Calculated properties

PBEsol gives Ba₂HfSe₆Ti (P-3m1, #164) a volume of 26.0 Å³/atom.
PBE+D3(BJ) gives Ba₂CuTe₃ (P-6, #174) a density of states at the Fermi level of 1.347 states/eV per atom.